Calculated properties

rhombohedral Al1 Bi2 O6 Sc1 in R3, #146 by GGA-PBEsol → energy of mixing from BiAlO3 and BiScO3 in the R3c structure 7.935 meV/atom